DFT results

formula & symmetry & theory & result \\
\hline
Ca₂CuPt₃Si₄ & P4̄m2 & DFT-r2SCAN & quadrupole coupling size (Cu) 6.48 MHz; highest NQR line (Cu) 3.24 MHz \\
Ba₂CuPd₂ & C2/c & DFT-r2SCAN & quadrupole coupling size (Pd) 211 MHz; highest NQR line (Pd) 57.9 MHz; field gradient Vzz (Cu) -5.46 ×10²¹ V/m²; field gradient's asymmetry (Cu) 0.02; quadrupole coupling size (Cu) 29.1 MHz; highest NQR line (Cu) 14.5 MHz \\
CsF₆NaSe & P312 & DFT-r2SCAN & quadrupole coupling size (Na) 1.85 MHz; highest NQR line (Na) 0.924 MHz; field gradient Vzz (Se) 0.30 ×10²¹ V/m²; field gradient's asymmetry (Se) 0.00; field gradient Vzz (F) 12.9 ×10²¹ V/m²; field gradient's asymmetry (F) 0.02 \\
AlAs₂BaLi & C2/m & DFT-r2SCAN & quadrupole coupling size (Ba) 35.5 MHz; highest NQR line (Ba) 20.1 MHz; field gradient Vzz (Al) -0.77 ×10²¹ V/m²; field gradient's asymmetry (Al) 0.04; quadrupole coupling size (Al) 2.72 MHz; highest NQR line (Al) 0.816 MHz \\
ZnAlPS & R3m & DFT-r2SCAN & quadrupole coupling size (S) 0.762 MHz; highest NQR line (S) 0.381 MHz \\
F₆GaNiPd & C2/c & r2SCAN+U & quadrupole coupling size (Ga) 16.3 MHz; highest NQR line (Ga) 8.42 MHz \\
GaZn & Cmcm & DFT-r2SCAN & quadrupole coupling size (Ga) 12.5 MHz; highest NQR line (Ga) 6.74 MHz \\
As₂BaSr & P6̄2m & r2SCAN+rVV10 & quadrupole coupling size (Sr) 14.4 MHz; highest NQR line (Sr) 2.39 MHz \\